Calculated properties

[linear response in r2SCAN] V2Ti2C3 (Cmmm): electron-phonon mass enhancement parameter λ = 0.28
[linear response in PBEsol] ordered Hf0.25Ti0.75N (Pm-3m): electron-phonon mass enhancement parameter λ = 0.75
[linear response in r2SCAN] CaNb2CN2 (P-3m1): electron-phonon mass enhancement parameter λ = 0.86
[linear response in r2SCAN] Ba4O3 (R-3m): electron-phonon mass enhancement parameter λ = 0.40
[linear response in r2SCAN] WVTi2C4 (P2/m): electron-phonon mass enhancement parameter λ = 0.68
[linear response in PBEsol] Zr2YN3 (I4/mmm): electron-phonon mass enhancement parameter λ = 0.59
[linear response in r2SCAN] Be3Au2Pd (P4mm): electron-phonon mass enhancement parameter λ = 0.45
[linear response in r2SCAN] Be2V4C5 (P-3m1): electron-phonon mass enhancement parameter λ = 0.57
[linear response in r2SCAN] Zn2Mo (P6_3/mmc): electron-phonon mass enhancement parameter λ = 0.54
[linear response in r2SCAN] Sc6As5Se (C2/m): electron-phonon mass enhancement parameter λ = 0.14
[linear response in PBEsol] PdNb5Li2 (P4/nmm): electron-phonon mass enhancement parameter λ = 0.88
[linear response in r2SCAN] ZnCu2S6 (Pnnm), spin-orbit: if heavy: electron-phonon mass enhancement parameter λ = 0.34
[linear response in r2SCAN] ZnBe4SiC4 (P-4m2): electron-phonon mass enhancement parameter λ = 0.75
[linear response in r2SCAN] Ti4N3 (P2/c): electron-phonon mass enhancement parameter λ = 0.39
[linear response in r2SCAN] TiZr6N6H2 (R-3m): electron-phonon mass enhancement parameter λ = 0.75
[linear response in PBEsol] Al2Y6N (Fm-3m): electron-phonon mass enhancement parameter λ = 0.39
[linear response in PBEsol] ScAsS (P3m1): electron-phonon mass enhancement parameter λ = 0.45
[linear response in r2SCAN] NaLi2C12 (P6/mmm), spin-orbit: if heavy: electron-phonon mass enhancement parameter λ = 0.37
[linear response in r2SCAN] Ti5Al4CaN10 (P3m1), spin-orbit: if heavy: electron-phonon mass enhancement parameter λ = 1.01
[linear response in r2SCAN] TcMo2Si (P4_2/mmc), spin-orbit: if heavy: electron-phonon mass enhancement parameter λ = 0.58
[linear response in PBEsol] AuLiGe (P6_3/mmc): electron-phonon mass enhancement parameter λ = 0.76
[linear response in r2SCAN] GaPt3Er4 (Pmm2): electron-phonon mass enhancement parameter λ = 0.43
[linear response in r2SCAN] Li6SrCa6 (Immm): electron-phonon mass enhancement parameter λ = 0.18
[linear response in r2SCAN] PdLi2H3 (C2/m), spin-orbit: if heavy: electron-phonon mass enhancement parameter λ = 0.29